crystal, symmetry, case, method, remark, result
copper, Fm-3m, "migration of the W_Cu–V_Cu pair, path: the lowest for long-range travel", r²SCAN, a rival form or path lies close; the same calculation in PBEsol missed its lab check, "migration volume (positive if pressure raises the barrier) -1.2 Å3; lowest slope of migration energy vs. tensile biaxial strain in the (111) plane among hop orientations -13 meV/%; strain derivative of the migration barrier for biaxial strain in the (111) plane (tensile positive), maximum over orientations 44 meV/%; minimum strain derivative of the migration barrier over orientations, uniaxial stress along [100] (tensile strain positive) -81 meV/%; highest change in migration barrier per unit tensile strain over all orientations, uniaxial stress along [100] 44 meV/%"
alpha-quartz silicon dioxide, P3221, "As_i migration, path: the lowest for long-range travel along one line, charge -1", HSE06, a rival form or path lies close; depends on the cell's size; not checked against measurements, "migration volume (positive if pressure raises the barrier) 1.7 Å3; slope of migration energy vs. tensile biaxial strain in the (001) plane -45 meV/%; minimum strain derivative of the migration barrier over orientations, uniaxial stress along [100] (tensile strain positive) -115 meV/%; highest change in migration barrier per unit tensile strain over all orientations, uniaxial stress along [100] 27 meV/%"
hafnium dioxide, Pca21, "migration of the W_Hf–V_Hf pair, path: the lowest for long-range travel along one line, charge -2", r²SCAN, a rival form or path lies close; not checked against measurements, migration volume (positive if pressure raises the barrier) -0.5 Å3; slope of migration energy vs. tensile biaxial strain in the (001) plane 160 meV/%; strain derivative of the migration barrier for uniaxial stress along [100] (tensile strain positive) -21 meV/%
metallic rhodium, Fm-3m, "migration of the In_Rh–V_Rh pair, path: the lowest for long-range travel", PBEsol, this method missed its lab check, "migration volume (positive if pressure raises the barrier) 2.8 Å3; lowest slope of migration energy vs. tensile biaxial strain in the (111) plane among hop orientations -94 meV/%; strain derivative of the migration barrier for biaxial strain in the (111) plane (tensile positive), maximum over orientations -56 meV/%; minimum strain derivative of the migration barrier over orientations, uniaxial stress along [100] (tensile strain positive) -144 meV/%; highest change in migration barrier per unit tensile strain over all orientations, uniaxial stress along [100] 59 meV/%"
indium gallium zinc oxide, P2/m, "Ag_i migration, with its cations ordered, path: the lowest for long-range travel along one line, charge +1", PBEsol, a rival form or path lies close; not checked against measurements, migration volume (positive if pressure raises the barrier) -4.0 Å3; slope of migration energy vs. tensile biaxial strain in the (001) plane -117 meV/%; strain derivative of the migration barrier for uniaxial stress along [100] (tensile strain positive) -82 meV/%
diamond-cubic germanium, Fd-3m, "B_i migration, path: the lowest for long-range travel, charge +1", HSE06, a rival form or path lies close; the same calculation in r2SCAN missed its lab check, "migration volume (positive if pressure raises the barrier) -1.1 Å3; slope of migration energy vs. tensile biaxial strain in the (001) plane 7 meV/%; minimum strain derivative of the migration barrier over orientations, uniaxial stress along [110] (tensile strain positive) -12 meV/%; highest change in migration barrier per unit tensile strain over all orientations, uniaxial stress along [110] 18 meV/%"
C54 TiSi2, Fddd, "Mn migration by the vacancy mechanism, path: the lowest for long-range travel along one line, on Ti's site, paired with a vacancy of Ti", r²SCAN, a rival form or path lies close; not checked against measurements, migration volume (positive if pressure raises the barrier) 9.4 Å3; slope of migration energy vs. tensile biaxial strain in the (001) plane -146 meV/%; strain derivative of the migration barrier for uniaxial stress along [100] (tensile strain positive) -73 meV/%
rutile SnO2, P42/mnm, "Cl migration by the interstitial mechanism, path: the lowest for long-range travel along one line, charge +1", r²SCAN, a rival form or path lies close; not checked against measurements, "migration volume (positive if pressure raises the barrier) -0.1 Å3; slope of migration energy vs. tensile biaxial strain in the (001) plane -109 meV/%; minimum strain derivative of the migration barrier over orientations, uniaxial stress along [100] (tensile strain positive) -55 meV/%; highest change in migration barrier per unit tensile strain over all orientations, uniaxial stress along [100] 11 meV/%"
4H-carborundum, P63mc, "Fe_i migration, path: the lowest for long-range travel within one plane, charge 0", r²SCAN, a rival form or path lies close; not checked against measurements, migration volume (positive if pressure raises the barrier) 5.3 Å3
ordered Hf0.5Zr0.5O2, Pc, "S_i migration, an ordered alloy, path: the lowest for long-range travel along one line, charge +2", r²SCAN, a rival form or path lies close; not checked against measurements, migration volume (positive if pressure raises the barrier) 7.5 Å3; slope of migration energy vs. tensile biaxial strain in the (001) plane -269 meV/%; strain derivative of the migration barrier for uniaxial stress along [100] (tensile strain positive) -129 meV/%
α-quartz germanium oxide, -, "migration of the N_O–V_O pair, path: the lowest for long-range travel, charge -1", PBEsol, a rival form or path lies close; depends on the cell's size; not checked against measurements, "migration volume (positive if pressure raises the barrier) 13.5 Å3; slope of migration energy vs. tensile biaxial strain in the (001) plane -42 meV/%; minimum strain derivative of the migration barrier over orientations, uniaxial stress along [100] (tensile strain positive) -30 meV/%; highest change in migration barrier per unit tensile strain over all orientations, uniaxial stress along [100] 3 meV/%"
zinc-blende indium(III) phosphide, F-43m, "migration of the Al_In–V_In pair, path: the lowest for long-range travel, charge -3", r²SCAN, this method missed its lab check, "migration volume (positive if pressure raises the barrier) -3.4 Å3; lowest slope of migration energy vs. tensile biaxial strain in the (001) plane among hop orientations -42 meV/%; strain derivative of the migration barrier for biaxial strain in the (001) plane (tensile positive), maximum over orientations 123 meV/%; minimum strain derivative of the migration barrier over orientations, uniaxial stress along [110] (tensile strain positive) -21 meV/%; highest change in migration barrier per unit tensile strain over all orientations, uniaxial stress along [110] 70 meV/%"
rock-salt titanium mononitride, Fm-3m, "migration of the S_N–V_N pair, path: the lowest for long-range travel", PBEsol, a rival form or path lies close; not checked against measurements, "migration volume (positive if pressure raises the barrier) 2.9 Å3; lowest slope of migration energy vs. tensile biaxial strain in the (001) plane among hop orientations -336 meV/%; strain derivative of the migration barrier for biaxial strain in the (001) plane (tensile positive), maximum over orientations 39 meV/%; minimum strain derivative of the migration barrier over orientations, uniaxial stress along [100] (tensile strain positive) -140 meV/%; highest change in migration barrier per unit tensile strain over all orientations, uniaxial stress along [100] 172 meV/%"
2H-aluminium nitride, -, "migration of the O_N–V_N pair, path: the lowest for long-range travel within one plane, charge +2", HSE06, the pair may not be bound; a rival form or path lies close; not checked against measurements, "migration volume (positive if pressure raises the barrier) 2.2 Å3; slope of migration energy vs. tensile biaxial strain in the (001) plane -56 meV/%; minimum strain derivative of the migration barrier over orientations, uniaxial stress along [100] (tensile strain positive) -77 meV/%; highest change in migration barrier per unit tensile strain over all orientations, uniaxial stress along [100] 76 meV/%"
alpha-gallium(III) nitride, -, "migration of the Mg_Ga–V_Ga pair, path: the lowest for long-range travel within one plane, charge -4", HSE06, the pair may not be bound; a rival form or path lies close; not checked against measurements, "migration volume (positive if pressure raises the barrier) -2.6 Å3; slope of migration energy vs. tensile biaxial strain in the (001) plane 61 meV/%; minimum strain derivative of the migration barrier over orientations, uniaxial stress along [100] (tensile strain positive) -52 meV/%; highest change in migration barrier per unit tensile strain over all orientations, uniaxial stress along [100] 126 meV/%"
c-elemental silicon, -, "W_i migration, path: the lowest for long-range travel, charge +1", r²SCAN, a change of spin could lower the barrier; this method missed its lab check, "migration volume (positive if pressure raises the barrier) 12.2 Å3; slope of migration energy vs. tensile biaxial strain in the (001) plane -93 meV/%; minimum strain derivative of the migration barrier over orientations, uniaxial stress along [110] (tensile strain positive) -53 meV/%; highest change in migration barrier per unit tensile strain over all orientations, uniaxial stress along [110] -34 meV/%"